Q: What does LDA give for tetragonal MnRbSe2 (space group I-4m2)?
A: The magnetic moment is 1.0 μB per atom.

Q: What does r²SCAN give for tetragonal InMn2CuS4 (space group I-42m) (lattice fixed to that of CuMn2InSe4)?
A: The magnetic moment is 0.0 μB per atom.

Q: What does PBEsol+SOC give for orthorhombic WSnV2S8 (space group Pmm2)?
A: The magnetic moment is 0.1 μB per atom.

Task: estimate the MVS result for Ti4Co3Cu (space group Pmmm) (+1.5% shear strain between [100] and [010]).
Answer: magnetic moment 0.2 μB per atom

Q: What does r²SCAN give for tetragonal CoPd5 (space group P4/mmm) (remark: not the ground state)?
A: The magnetic moment is 0.0 μB per atom.

Q: What does r²SCAN+rVV10 give for W2V2SSe7 (space group P3m1) (on the lattice of W2Mo2SSe7)?
A: The magnetic moment is 0.2 μB per atom.

Task: estimate the vdW-DF2 result for HfV2S4Se2 (space group P-3m1) (on the lattice of TiV2S4Se2).
Answer: magnetic moment 0.2 μB per atom

Q: What does HSE06+D3(BJ) give for alpha-oxygen?
A: The magnetic moment is 1.0 μB per atom.

Q: What does HISS give for tetragonal RuVHf2 (space group P4/mmm) (remark: not the ground state)?
A: The magnetic moment is 0.8 μB per atom.

Task: estimate the TASK result for Rh2Cu3 (space group I4/mmm) (remark: doubtful).
Answer: magnetic moment 0.3 μB per atom

Q: What does SOGGA11 give for tetragonal In2Ni4Co2BC (space group I4/mmm)?
A: The magnetic moment is 0.1 μB per atom.

Task: estimate the PBEsol result for trigonal Ir2Co (space group P-3m1).
Answer: magnetic moment 0.5 μB per atom